Relaxed structures from a DFT study of interstitial N near the interface of amorphous Al2O3 on amorphous InGaZn4O7

They can include metastable forms and reference structures, such as a clean host or a free molecule. Learned potentials proposed many of the starting structures, and made any amorphous part.

A periodic cell (Al52Ga11In11NO155Zn44, charge -1), relaxed in r2SCAN:
274
Lattice="11 0 0 0 11 0 0 0 25.5228" pbc="T T T"
Al 3.618 1.349 0.043
Zn 3.566 4.403 0.043
Zn 0.558 1.333 0.221
O 5.525 3.907 0.165
O 8.549 7.733 0.157
Al 10.68 4.576 0.355
Zn 2.223 6.976 0.392
Zn 5.076 8.619 0.376
Ga 6.639 0.487 0.521
Zn 10.502 7.894 0.462
O 6.995 9.717 0.574
In 7.55 5.799 0.663
O 3.195 8.838 0.785
Zn 8.614 2.288 1.438
O 2.98 5.601 1.439
O 5.995 7.189 1.422
O 3.95 1.869 1.7
O 10.422 1.553 1.838
O 6.863 1.36 2.122
O 7.763 3.971 2.069
O 10.851 4.471 2.144
O 0.862 7.6 2.105
In 7.744 8.442 2.115
In 5.699 3.197 2.275
Zn 4.446 6.524 2.39
O 8.664 6.583 2.547
Zn 1.348 5.7 2.6
Zn 2.359 8.906 2.638
Zn 10.749 10.888 2.814
O 9.543 9.369 2.923
O 1.684 10.69 2.979
Ga 3.046 0.958 3.059
Zn 0.33 2.772 3.174
O 4.864 4.881 3.316
In 8.944 4.82 3.647
Zn 10.485 7.707 3.57
O 3.79 7.919 3.624
O 6.946 9.604 3.622
O 2.162 2.442 3.804
O 4.394 10.998 3.839
Zn 6.292 0.644 3.87
O 5.505 2.537 4.377
Zn 5.282 8.948 4.441
O 1.964 5.47 4.455
Ga 8.635 10.035 4.57
O 10.199 3.355 4.711
In 3.434 3.843 4.681
O 10.281 0.171 4.788
Zn 5.745 5.749 4.822
O 0.906 8.368 4.883
O 9.972 6.278 5.019
Zn 2.599 7.324 5.09
O 7.68 0.463 5.337
O 7.57 5.027 5.286
Zn 0.946 10.293 5.352
O 6.343 7.391 5.544
Zn 4.283 0.493 5.73
O 8.933 8.619 5.698
In 0.387 4.818 5.751
Zn 9.444 1.599 5.914
Ga 8.111 6.877 5.916
O 4.663 4.672 6.095
O 2.435 0.226 6.207
In 6.457 3.246 6.199
O 5.142 9.783 6.186
O 1.86 3.583 6.645
In 10.704 7.909 6.648
O 3.269 7.779 6.833
Zn 6.682 10.852 6.926
O 5.39 1.48 7.024
Zn 1.565 1.664 7.043
O 8.206 2.469 7.154
Zn 5.377 8.213 7.257
O 0.6 6.138 7.44
O 0.717 9.531 7.418
Zn 2.777 9.605 7.493
O 10.736 1.528 7.58
O 8.819 6.974 7.708
Zn 4.731 5.179 7.964
O 6.273 4.068 8.222
Zn 2.363 6.814 8.209
O 6.797 9.664 8.435
Ga 1.984 3.857 8.509
O 5.649 6.811 8.512
Zn 4.27 1.19 8.589
Zn 9.729 2.889 8.567
Zn 0.074 10.89 8.643
Zn 7.027 2.388 8.824
O 2.61 2.158 8.896
Zn 7.311 5.647 8.932
O 3.869 10.314 8.931
Zn 10.279 5.721 8.997
O 3.139 5.15 9.063
In 8.39 8.571 9.197
O 8.814 4.493 9.356
O 0.438 4.011 9.458
O 9.568 10.198 9.697
O 2.365 7.793 9.808
O 5.714 1.411 9.938
O 8.595 2.07 10.074
Zn 5.742 10.264 10.119
O 1.216 10.995 10.223
O 10.457 7.157 10.265
O 7.579 7.109 10.4
Zn 5.574 7.414 10.369
In 2.899 9.628 10.751
Ga 8.62 0.426 10.88
In 2.15 1.73 10.975
Ga 1.118 7.279 11.036
Zn 3.52 5.153 11.075
Ga 8.436 3.699 11.162
O 4.81 8.907 11.304
O 7.287 10.307 11.314
Ga 5.473 2.496 11.409
O 6.62 3.948 11.364
Zn 10.815 10.003 11.394
Zn 0.474 4.422 11.459
O 3.759 3.242 11.569
O 4.987 6.164 11.71
Zn 8.97 6.946 11.777
O 3.448 0.365 11.86
O 9.652 4.937 11.867
O 1.803 5.795 11.997
O 1.19 8.84 11.998
O 9.867 0.439 12.212
O 0.744 2.659 12.198
O 9.436 8.635 12.688
O 8.436 2.527 12.8
Zn 6.291 5.29 12.936
O 5.761 1.508 13.015
Zn 7.749 9.547 13.029
Zn 4.714 7.596 13.114
Ga 10.182 2.029 13.179
Al 4.212 0.627 13.404
O 7.98 6.242 13.579
Zn 0.101 8.525 13.678
Zn 4.141 3.681 13.759
Zn 9.679 5.327 13.828
O 2.831 7.779 13.764
Al 2.261 6.088 13.995
Ga 7.148 2.281 14.102
O 6.344 8.365 14.085
O 3.406 1.877 14.245
Zn 1.619 2.503 14.16
N 4.363 5.728 14.163
O 2.277 4.316 14.348
O 0.296 6.622 14.264
O 10.29 3.655 14.431
O 6.39 3.916 14.4
O 4.222 10.108 14.367
O 0.18 1.263 14.499
O 7.208 10.672 14.596
Al 7.52 7.285 14.949
Al 2.84 9.062 14.914
O 1.2 9.691 14.857
Al 5.781 9.777 15.222
Al 0.293 10.987 15.616
O 7.852 1.842 15.81
O 4.336 5.6 15.75
O 8.946 7.763 15.905
Al 8.097 0.133 16.019
Al 5.97 4.643 16.004
O 9.67 10.361 15.982
Al 10.724 3.694 16.098
Al 2.891 4.289 16.141
O 1.979 6.1 16.074
Al 0.302 6.664 16.061
O 4.595 3.285 16.239
O 6.701 6.335 16.162
O 1.429 3.173 16.362
O 3.182 8.471 16.549
O 5.337 0.164 16.574
O 10.205 5.386 16.623
O 6.343 8.892 16.671
O 7.459 4.154 17.016
Al 9.7 8.893 16.978
O 0.835 0.478 17.143
Al 4.832 1.785 17.103
O 0.327 8.169 17.057
O 9.854 2.852 17.312
Al 3.389 6.498 17.305
Al 7.973 2.511 17.534
Al 1.568 1.932 17.616
Al 8.637 5.343 17.567
Al 6.391 7.397 17.701
Al 1.92 8.684 17.797
O 7.715 10.962 17.769
O 3.269 1.497 17.944
O 3.07 4.727 17.887
Al 6.053 10.204 17.972
O 6.177 2.311 18.209
O 4.976 6.474 18.284
O 7.764 6.574 18.519
O 2.417 7.228 18.611
O 9.492 9.414 18.678
O 2.216 10.023 18.863
O 1.106 2.91 19.007
O 5.911 8.754 19.038
O 8.767 1.881 19.134
Al 10.184 3.058 19.145
O 9.198 4.586 19.146
Al 8.923 0.114 19.243
O 5.089 0.098 19.346
Al 3.336 0.322 19.268
Al 2.516 4.187 19.461
Al 5.748 3.088 19.709
O 6.438 4.695 20.03
Al 5.168 5.935 19.979
O 3.948 3.103 20.088
O 1.132 5.293 20.058
Al 8.148 5.631 20.145
Al 10 8.506 20.079
O 0.722 8.395 20.183
O 10.681 0.241 20.284
Al 2.018 6.965 20.319
Al 1.185 10.13 20.442
O 9.278 7.017 20.459
O 3.563 5.58 20.595
Al 5.025 8.638 20.562
O 7.752 10.769 20.575
O 2.455 0.408 20.81
Al 6.107 0.33 20.869
O 10.508 3.023 20.981
O 3.298 8.339 20.98
O 5.906 2.058 21.143
O 5.836 7.132 21.143
Al 0.576 4.352 21.415
Al 10.74 1.416 21.687
O 9.537 9.186 21.669
O 5.305 9.963 21.672
Al 4.255 2.625 21.836
O 2.196 3.755 22.039
O 8.372 5.539 22.028
O 1.835 6.627 22.135
Al 9.021 7.286 22.193
Al 8.401 10.466 22.245
O 0.956 10.061 22.388
O 9.232 1.109 22.543
Al 3.287 5.33 22.488
Al 2.352 0.316 22.602
Al 2.969 8.062 22.749
O 3.966 1.144 22.777
O 4.716 4.079 22.801
O 1.069 1.617 22.943
O 6.832 0.313 23.008
O 10.798 4.802 22.966
O 7.616 7.947 22.978
O 4.21 6.82 23.141
Al 5.969 7.205 23.053
Al 8.964 4.567 23.337
O 10.431 7.473 23.277
O 7.553 3.368 23.397
Al 10.61 9.293 23.386
Al 5.069 10.552 23.394
O 3.263 9.835 23.494
Al 7.896 1.649 23.563
Al 0.824 6.345 23.662
Al 1.649 3.265 23.776
O 8.956 9.929 23.913
Al 6.039 4.216 23.988
O 2.283 5.087 24.084
O 5.748 8.849 24.096
O 6.537 5.879 24.189
O 1.939 7.854 24.227
Al 7.683 8.871 24.553
O 3.033 2.743 24.757
Al 2.114 9.562 25.011
O 5.043 0.403 25.092
O 0.405 3.16 25.118
O 9.074 4.722 25.123
O 0.292 9.517 25.1
O 8.012 1.467 25.288
O 0.34 6.143 25.433
O 2.17 0.323 25.472

A periodic cell (Al52Ga11In11NO155Zn44, net moment 1 μB), relaxed in r2SCAN:
274
Lattice="11 0 0 0 11 0 0 0 25.5228" pbc="T T T"
Al 3.624 1.351 0.058
Zn 3.566 4.389 0.054
Zn 0.556 1.324 0.222
O 5.514 3.874 0.173
O 8.571 7.756 0.176
Al 10.69 4.57 0.354
Zn 2.247 6.982 0.398
Zn 5.093 8.638 0.391
Ga 6.646 0.501 0.523
Zn 10.521 7.901 0.451
O 7.011 9.732 0.582
In 7.573 5.815 0.674
O 3.213 8.849 0.797
Zn 8.618 2.298 1.437
O 2.992 5.599 1.439
O 6.012 7.198 1.43
O 3.954 1.868 1.715
O 10.422 1.551 1.839
O 6.873 1.363 2.129
O 7.758 3.977 2.064
O 10.855 4.466 2.143
O 0.879 7.604 2.084
In 7.75 8.451 2.125
In 5.699 3.192 2.282
Zn 4.462 6.519 2.385
Zn 1.353 5.696 2.58
O 8.684 6.589 2.55
Zn 2.367 8.907 2.642
Zn 10.733 10.888 2.808
O 9.545 9.359 2.95
O 1.678 10.684 3.031
Ga 3.052 0.952 3.069
Zn 0.329 2.77 3.171
O 4.86 4.873 3.319
Zn 10.489 7.684 3.525
In 8.937 4.816 3.639
O 3.803 7.913 3.617
O 6.956 9.593 3.647
O 2.156 2.433 3.806
O 4.404 10.983 3.838
Zn 6.307 0.628 3.866
O 5.489 2.516 4.386
O 1.952 5.476 4.439
Zn 5.274 8.954 4.447
Ga 8.648 10.024 4.597
O 10.193 3.365 4.703
In 3.415 3.845 4.674
O 10.281 0.172 4.785
Zn 5.729 5.752 4.822
O 0.923 8.383 4.833
O 9.949 6.306 5.015
Zn 2.605 7.315 5.067
O 7.556 5.019 5.266
Zn 1.002 10.326 5.262
O 7.678 0.447 5.357
O 6.338 7.384 5.556
Zn 4.312 0.51 5.725
In 0.373 4.832 5.731
O 8.91 8.637 5.783
Zn 9.43 1.595 5.902
Ga 8.111 6.863 5.903
O 4.642 4.671 6.089
O 2.457 0.249 6.192
In 6.45 3.248 6.176
O 5.12 9.772 6.206
O 1.85 3.596 6.616
In 10.74 7.954 6.58
O 3.266 7.777 6.811
Zn 6.685 10.799 6.93
Zn 1.531 1.667 7.006
O 5.423 1.464 7.051
O 8.2 2.49 7.134
Zn 5.363 8.17 7.247
O 0.578 6.184 7.392
O 0.726 9.563 7.388
Zn 2.784 9.612 7.453
O 10.711 1.52 7.563
O 8.717 6.872 7.714
Zn 4.674 5.128 7.966
O 6.232 4.046 8.207
Zn 2.361 6.799 8.172
O 6.801 9.595 8.438
Zn 9.695 2.887 8.533
Ga 1.964 3.868 8.479
O 5.559 6.774 8.537
Zn 4.234 1.222 8.568
Zn 0.006 10.876 8.605
O 2.553 2.152 8.85
Zn 6.973 2.348 8.774
Zn 7.268 5.64 8.851
Zn 10.198 5.735 8.88
O 3.861 10.333 8.928
O 3.096 5.165 9.096
In 8.407 8.484 9.191
O 0.367 4.069 9.325
O 8.758 4.481 9.339
O 2.218 7.898 9.689
O 9.499 10.191 9.695
O 5.664 1.411 9.942
O 8.534 2.047 10.047
Zn 5.684 10.211 10.031
O 10.297 7.229 10.135
O 1.159 0.003 10.202
O 7.484 7.073 10.424
Zn 5.506 7.295 10.4
In 2.826 9.653 10.69
Ga 8.494 0.389 10.818
In 2.096 1.743 10.936
Ga 0.962 7.374 10.89
Ga 8.391 3.692 11.079
Zn 3.434 5.138 11.168
O 6.562 3.925 11.344
Zn 0.385 4.433 11.319
O 4.711 8.845 11.253
O 7.11 10.37 11.348
Ga 5.361 2.507 11.377
O 3.646 3.202 11.444
Zn 10.79 10.117 11.391
O 9.577 4.966 11.82
O 1.641 5.895 11.836
Zn 8.911 6.921 11.756
O 3.379 0.347 11.883
O 0.469 2.605 11.883
O 4.904 6.14 11.932
O 1.119 8.852 11.983
O 9.641 0.37 12.252
O 9.32 8.606 12.65
O 8.4 2.619 12.797
Zn 6.409 5.289 12.788
Zn 4.703 7.827 12.985
Zn 7.73 9.611 13.009
O 5.615 1.638 13.129
Ga 10.148 1.996 13.089
Al 4.14 0.471 13.43
O 7.959 6.19 13.617
Zn 10.956 8.608 13.625
N 1.883 4.188 13.715
Zn 9.613 5.197 13.779
O 2.93 7.514 13.812
Al 1.838 6.101 13.87
Ga 7.166 2.425 14.109
O 0.098 6.692 14.144
O 6.311 8.276 14.138
Zn 1.624 2.352 14.228
Zn 4.467 3.074 14.232
O 3.179 4.568 14.161
O 0.23 1.09 14.261
O 4.222 9.914 14.334
O 10.293 3.567 14.423
O 6.245 4.06 14.393
O 3.309 1.54 14.486
O 7.184 10.608 14.616
O 1.212 9.55 14.838
Al 2.835 8.854 14.929
Al 7.58 7.287 14.967
Al 5.778 9.707 15.27
Al 0.354 10.943 15.522
O 7.818 1.865 15.764
O 1.737 5.913 15.805
O 9.066 7.798 15.84
Al 8.115 0.152 15.979
Al 0.129 6.704 15.973
O 9.709 10.398 15.964
Al 10.763 3.758 16.079
Al 5.932 4.775 16.104
O 4.387 5.734 16.076
O 1.543 3.263 16.206
O 4.619 3.278 16.248
Al 2.978 4.518 16.182
O 6.888 6.353 16.282
O 10.092 5.392 16.55
O 5.33 0.135 16.57
O 3.181 8.356 16.583
O 6.375 8.879 16.73
O 0.934 0.567 16.973
O 7.411 4.127 17.024
Al 9.741 8.936 16.978
Al 4.853 1.761 17.133
O 0.337 8.141 17.064
O 9.902 2.838 17.249
Al 1.642 2.008 17.504
Al 7.992 2.506 17.532
Al 8.553 5.372 17.53
Al 3.612 6.54 17.49
O 7.747 0.002 17.733
Al 6.48 7.46 17.844
Al 1.915 8.63 17.827
O 3.293 1.527 17.948
O 3.039 4.797 17.944
Al 6.091 10.236 17.997
O 6.192 2.293 18.224
O 5.093 6.551 18.501
O 7.839 6.606 18.601
O 2.468 7.219 18.66
O 9.493 9.412 18.675
O 2.188 10.041 18.811
O 1.126 2.947 18.905
O 8.808 1.893 19.1
Al 10.227 3.067 19.093
O 9.208 4.569 19.083
O 6.024 8.819 19.114
Al 8.95 0.13 19.249
Al 3.322 0.323 19.246
O 5.081 0.111 19.335
Al 2.521 4.192 19.495
Al 5.771 3.085 19.725
O 3.966 3.121 20.091
O 6.494 4.674 20.072
O 1.153 5.298 20.084
Al 5.231 5.908 20.142
Al 10.015 8.482 20.074
Al 8.235 5.601 20.165
O 0.743 8.402 20.154
O 10.68 0.246 20.264
Al 2.042 6.964 20.359
Al 1.18 10.137 20.427
O 9.394 6.959 20.498
Al 5.061 8.632 20.596
O 7.759 10.805 20.562
O 3.591 5.581 20.658
O 2.453 0.402 20.79
Al 6.105 0.337 20.869
O 10.558 3.023 20.933
O 3.327 8.337 20.999
O 5.909 2.059 21.154
O 5.877 7.152 21.228
Al 0.582 4.359 21.433
O 9.519 9.177 21.645
Al 10.75 1.426 21.672
O 5.311 9.979 21.679
Al 4.258 2.634 21.844
O 2.205 3.751 22.046
O 8.377 5.536 22.041
O 1.845 6.64 22.159
Al 9.04 7.286 22.211
Al 8.412 10.481 22.232
O 0.953 10.064 22.366
O 9.24 1.129 22.525
Al 3.296 5.331 22.528
Al 2.357 0.312 22.587
O 3.966 1.145 22.766
O 4.728 4.082 22.815
Al 2.987 8.068 22.774
O 1.075 1.611 22.934
O 6.847 0.316 23.01
O 10.796 4.801 22.972
O 7.646 7.928 23.029
Al 5.986 7.213 23.115
O 4.22 6.822 23.186
O 10.449 7.49 23.292
O 7.558 3.368 23.408
Al 8.962 4.569 23.356
Al 10.626 9.306 23.39
Al 5.078 10.566 23.401
O 3.263 9.846 23.501
Al 7.909 1.651 23.566
Al 0.831 6.351 23.678
Al 1.652 3.253 23.781
O 8.976 9.948 23.899
Al 6.045 4.205 24.013
O 2.281 5.08 24.096
O 5.76 8.864 24.106
O 6.545 5.867 24.227
O 1.948 7.864 24.247
Al 7.712 8.893 24.567
O 3.034 2.733 24.758
Al 2.127 9.573 25.029
O 5.051 0.415 25.094
O 0.403 3.15 25.114
O 9.081 4.725 25.135
O 0.304 9.54 25.1
O 8.027 1.468 25.291
O 0.348 6.139 25.44
O 2.179 0.324 25.512

A periodic cell (Al52Ga11In11NO155Zn44, net moment 1 μB), relaxed in r2SCAN:
274
Lattice="11 0 0 0 11 0 0 0 25.5228" pbc="T T T"
Al 3.625 1.345 0.038
Zn 3.569 4.394 0.046
Zn 0.548 1.321 0.179
O 5.519 3.892 0.172
O 8.555 7.736 0.168
Al 10.673 4.571 0.353
Zn 2.236 6.967 0.388
Zn 10.505 7.892 0.445
Zn 5.083 8.627 0.392
Ga 6.646 0.484 0.527
O 7.003 9.715 0.587
In 7.551 5.8 0.667
O 3.204 8.838 0.794
Zn 8.62 2.28 1.431
O 2.98 5.59 1.435
O 6 7.185 1.431
O 3.96 1.841 1.702
O 10.422 1.523 1.814
O 6.882 1.342 2.134
O 7.749 3.956 2.051
O 10.839 4.451 2.142
O 0.871 7.583 2.086
In 7.743 8.432 2.119
In 5.699 3.162 2.266
Zn 4.454 6.495 2.376
O 8.669 6.568 2.546
Zn 1.343 5.676 2.568
Zn 2.36 8.875 2.625
Zn 10.729 10.861 2.78
O 9.544 9.333 2.936
Ga 3.056 0.917 3.047
O 1.676 10.649 3.031
Zn 0.32 2.739 3.147
O 4.841 4.834 3.291
Zn 10.469 7.648 3.507
In 8.919 4.784 3.622
O 3.798 7.892 3.604
O 6.961 9.59 3.635
O 2.146 2.392 3.774
O 4.401 10.955 3.834
Zn 6.309 0.611 3.87
O 5.496 2.486 4.372
O 1.946 5.445 4.428
Zn 5.277 8.933 4.41
In 3.403 3.802 4.644
Ga 8.652 10.001 4.585
O 10.168 3.32 4.679
O 10.297 0.133 4.771
Zn 5.729 5.698 4.783
O 0.903 8.335 4.83
O 9.924 6.275 4.996
Zn 2.596 7.289 5.042
Zn 1.024 10.27 5.212
O 7.547 4.971 5.261
O 7.695 0.431 5.359
O 6.333 7.342 5.489
Zn 4.313 0.449 5.73
In 0.348 4.795 5.686
O 8.888 8.61 5.774
Zn 9.427 1.553 5.889
Ga 8.095 6.826 5.883
O 4.639 4.624 6.054
O 2.467 0.148 6.2
In 6.439 3.208 6.17
O 5.181 9.742 6.181
O 1.797 3.476 6.513
In 10.714 7.929 6.568
O 3.267 7.766 6.777
Zn 1.481 1.558 6.924
Zn 6.708 10.774 6.94
O 5.412 1.429 7.042
O 8.204 2.465 7.138
Zn 5.333 8.119 7.165
O 0.54 6.134 7.355
O 0.72 9.499 7.42
Zn 2.755 9.558 7.539
O 10.695 1.44 7.555
O 8.695 6.844 7.697
Zn 4.689 5.108 7.919
Zn 2.311 6.775 8.096
O 6.231 4.02 8.208
Ga 1.889 3.736 8.357
Zn 9.685 2.846 8.513
O 5.586 6.757 8.467
O 6.829 9.619 8.478
Zn 4.24 1.179 8.574
Zn 0.044 10.833 8.642
Zn 7.007 2.33 8.765
Zn 10.165 5.713 8.837
O 2.545 2.087 8.858
O 3.01 5.079 8.851
Zn 7.26 5.611 8.877
O 3.899 10.284 8.977
O 0.304 3.954 9.229
In 8.425 8.473 9.171
O 8.752 4.466 9.362
O 2.265 7.881 9.626
O 9.531 10.164 9.716
O 5.704 1.414 9.922
O 8.561 2.042 10.088
O 10.287 7.243 10.062
Zn 5.724 10.242 10.086
Zn 5.529 7.423 10.265
O 1.178 10.951 10.253
O 7.479 7.08 10.438
Ga 8.552 0.369 10.831
Zn 3.091 4.925 10.824
Ga 0.984 7.309 10.799
In 2.873 9.589 10.756
In 2.141 1.675 10.972
Ga 8.43 3.683 11.117
Zn 0.277 4.351 11.204
O 4.654 5.922 11.286
O 4.761 8.772 11.35
Ga 5.471 2.525 11.358
O 3.715 3.183 11.421
O 6.634 3.982 11.398
Zn 10.796 10.013 11.42
O 7.185 10.332 11.363
O 1.536 5.741 11.582
Zn 8.957 6.984 11.731
O 9.569 5.008 11.842
O 3.466 0.32 11.854
O 1.185 8.743 11.949
O 0.674 2.679 12.077
O 9.745 0.412 12.231
N 4.873 5.757 12.618
O 9.445 8.652 12.645
O 8.486 2.697 12.918
Zn 6.775 5.277 12.945
O 5.762 1.608 13.014
Ga 10.193 1.992 13.126
Zn 4.869 7.797 13.094
Zn 7.801 9.633 13.056
Al 4.193 0.732 13.394
Zn 4.202 3.862 13.509
Zn 0.105 8.557 13.633
O 8.18 6.311 13.727
Zn 9.874 5.357 13.781
O 3.091 7.671 13.957
O 3.348 2.074 14.055
Ga 7.097 2.408 14.13
Zn 1.573 2.792 14.129
O 6.425 8.391 14.152
O 0.355 6.722 14.344
O 4.283 10.191 14.34
O 0.274 1.293 14.387
O 10.608 3.764 14.431
O 6.222 4.056 14.392
O 2.593 4.584 14.366
Al 2.165 6.278 14.494
O 7.241 10.716 14.617
O 1.249 9.708 14.736
Al 2.911 9.145 14.929
Al 7.635 7.372 15.065
Al 5.818 9.839 15.281
Al 0.372 0.031 15.525
O 7.825 1.934 15.803
Al 8.138 0.23 16.013
O 4.306 5.654 16.027
O 9.147 7.812 15.96
O 9.721 10.466 15.955
Al 5.911 4.753 16.082
Al 10.817 3.807 16.156
Al 3.126 4.224 16.207
O 6.771 6.399 16.219
Al 0.133 6.846 16.171
O 1.544 3.237 16.315
O 4.675 3.236 16.267
O 1.858 6.268 16.264
O 5.39 0.181 16.604
O 3.245 8.746 16.575
O 10.169 5.444 16.663
O 6.456 8.923 16.704
O 0.949 0.517 17.037
O 7.433 4.194 17.026
Al 9.763 9.062 17.035
O 0.375 8.346 17.13
Al 4.9 1.781 17.191
O 9.893 2.897 17.283
Al 3.432 6.364 17.472
Al 1.631 1.969 17.584
Al 7.995 2.569 17.557
Al 8.603 5.377 17.597
O 7.774 0.025 17.763
Al 6.395 7.441 17.785
Al 2.013 8.756 17.812
O 3.314 1.529 17.978
O 3.063 4.649 17.987
Al 6.118 10.24 18.009
O 6.232 2.333 18.275
O 5.017 6.496 18.425
O 7.774 6.605 18.579
O 2.487 7.292 18.648
O 9.495 9.47 18.732
O 2.22 10.084 18.916
O 1.111 2.9 18.992
O 8.815 1.923 19.13
Al 10.222 3.087 19.147
O 9.196 4.595 19.149
O 5.936 8.798 19.068
Al 8.959 0.168 19.287
Al 3.358 0.366 19.318
O 5.122 0.144 19.364
Al 2.523 4.151 19.57
Al 5.784 3.094 19.776
O 6.471 4.695 20.1
O 1.138 5.315 20.064
Al 5.197 5.924 20.085
Al 10.022 8.523 20.106
O 3.975 3.072 20.153
Al 8.177 5.644 20.18
O 0.741 8.422 20.218
O 10.696 0.277 20.311
Al 2.021 6.996 20.34
O 9.331 7.017 20.487
Al 1.2 10.162 20.476
O 3.577 5.56 20.646
Al 5.03 8.641 20.584
O 7.773 10.804 20.59
Al 6.127 0.337 20.906
O 2.474 0.442 20.859
O 10.525 3.059 20.988
O 3.311 8.339 21.012
O 5.947 2.064 21.205
O 5.853 7.155 21.195
Al 0.554 4.411 21.438
Al 10.751 1.456 21.707
O 9.542 9.202 21.687
O 5.306 9.974 21.683
Al 4.3 2.605 21.889
O 2.165 3.782 22.038
O 8.371 5.563 22.047
O 1.832 6.634 22.152
Al 9.033 7.306 22.216
Al 8.419 10.486 22.264
O 0.962 10.081 22.416
Al 3.28 5.332 22.516
Al 2.359 0.325 22.641
O 9.239 1.136 22.556
O 3.984 1.14 22.828
O 4.71 4.077 22.834
Al 2.977 8.062 22.774
O 6.843 0.309 23.019
O 1.074 1.629 22.97
O 10.779 4.836 22.986
O 7.628 7.957 23.005
Al 5.974 7.218 23.089
O 4.212 6.818 23.175
O 10.436 7.498 23.307
O 7.549 3.382 23.404
Al 8.952 4.584 23.354
Al 10.62 9.314 23.407
Al 5.075 10.544 23.414
O 3.27 9.831 23.514
Al 7.892 1.664 23.566
Al 0.818 6.356 23.678
Al 1.645 3.273 23.782
O 8.969 9.949 23.933
Al 6.04 4.22 24.009
O 2.276 5.087 24.099
O 5.752 8.853 24.111
O 6.54 5.881 24.211
O 1.934 7.859 24.244
Al 7.698 8.883 24.568
O 3.023 2.741 24.767
Al 2.121 9.562 25.026
O 5.051 0.391 25.109
O 0.392 3.159 25.113
O 9.066 4.723 25.135
O 0.298 9.533 25.125
O 8.004 1.474 25.289
O 0.338 6.136 25.444
O 2.177 0.321 25.481
